Computed values

* zinc-blende gallium arsenide, bismuth replacing gallium (BiGa), charge 0, atom: As with 3 Ga at 2.42 to 2.43 Å and 1 Bi at 2.79 Å, 2.8 Å from the defect: DFT (r2SCAN) Bader charge of As (ground state) -0.69 e, change in the Bader charge of As (from the perfect crystal) -0.02 e